First-principles data

crystal & space group & functional & remark & ΔE_mix vs. Cmmm Mo3Pt5 and Cmmm Ta3Pt5 [meV per atom] \\
\hline
MoPt10Ta5 & Immm & r2SCAN+rVV10+SOC & doubtful: it includes the strain energy of another functional's geometry & -60.57 \\